Calculated properties

ZnSe (space group P63/mmc) / DFT-r2SCAN / energy difference ΔE with respect to the zincblende phase 334.9 meV/atom
wurtzite SiC / DFT-r2SCAN / energy difference ΔE with respect to the zincblende phase 4.05 meV/atom
wurtzite BP (space group P63mc) / DFT-r2SCAN / energy difference ΔE with respect to the zincblende phase 13.86 meV/atom
BN (space group P-6m2) / PBE+rVV10L / energy difference ΔE with respect to the zincblende phase -15.73 meV/atom